Computed values

Task: estimate the r2SCAN meta-GGA result for Si substituting for Ga in InGaO3 in R3c (1 in 8).
Answer: cell parameter a 5.266 Å, c-axis length 13.80 Å, average distance from the dopant site to its 6 nearest neighbors 1.839 Å and ΔV_atom/V_atom -0.115 %

Q: What does rev-vdW-DF2 give for NiAl2 in I4/mmm?
A: The DOS within ~0.4 eV of E_F is 0.280 states/eV per atom.